DFT results

the product complex of the gas-phase ligand exchange RhCl3 + Al(N(CH3)2)3 → Rh(N(CH3)2)Cl2 + Al(N(CH3)2)2Cl, singlet; ωB97X-D3(BJ); Rh–N distance for the extra bond between the two reactants 2.03 angstrom; Rh-N Mayer bond order (extra bond between the reactants) 0.58; Cl–Al distance for the extra bond between the two reactants 2.24 angstrom; Cl-Al Mayer bond order (extra bond between the reactants) 0.69; total Hirshfeld charge of the reactant 1 fragment -0.27 e
gas-phase conversion of Rh(NH2)3F3 to Rh(NH2)4F2 via protonolysis by NH3 with release of HF; ωB97X-D3(BJ) (remark: spin-contaminated); newly formed Rh–N bond distance in product 1 2.03 angstrom; Mayer bond index for the Rh-N bond formed in the first product 0.62; Hirshfeld partial charge on the Rh atom of the first product 0.66 e